Simulation summary

| Formula | Symmetry | Case | Functional | Remark | Result |
|---|---|---|---|---|---|
| rhombohedral GeZrO3 | R3m | - | vdW-DF-cx | without LO-TO splitting | top optical phonon 635 cm⁻¹ |
| monoclinic BiAs2PSe2Te4 | Pm | - | r2SCAN+rVV10 | doubtful: the gap is so narrow that the bands may be inverted | hole mass (harmonic mean over directions) 0.377 m_e |
| Mn2Fe3Pd2Ni3 | P4/mmm | - | HSE06 hybrid DFT | - | net moment 2.1 μB per atom |
| hexagonal NbNaS2 | P-6m2 | - | LAK | - | theoretical smallest direct gap 1.485 eV |
| tetragonal AlCuMg2S4 | I-42m | - | PBE0 | - | theoretical band gap 4.2 eV |
| monoclinic ordered Sc3Sn0.5Ge0.5S2 | C2/m | +2% uniaxial deformation along [010], cell otherwise fixed | HSE06 hybrid DFT | - | theoretical band gap 0.0 eV |
| Gd2Pd6In | P-3m1 | -1.5% uniaxial strain along [0001] | HSE06 hybrid DFT | - | theoretical band gap 0.0 eV |
| Cd2Zn4STe2Se3 | Cm | -3% biaxial strain in the (001) plane | PET-MAD-S 1.6 (machine-learned potential) | - | volume 25 Å³ per atom |
| orthorhombic PtNb8 | Fmmm | - | r2SCAN meta-GGA | - | volume 18 Å³ per atom |
| orthorhombic ordered GeSe0.5Te0.5 | Pmn21 | (010) plane strained biaxially by +1.2% | B1WC | - | theoretical band gap 1.2 eV |
| tetragonal Ni4Mo | I4/m | under uniaxial strain of +0.75% in the [110] direction | DFT-LDA | - | density of states within about 0.2 eV of the Fermi level 1.013 states/eV per atom |
| D019 trititanium aluminide | - | (10-10) biaxial strain, ε_∥ = +2.4%, ε_⊥ = 0 | DFT (PBEsol) | - | energy relative to the unstrained cell 15.86 meV/atom; mean in-plane stress, positive in tension 6.256 GPa |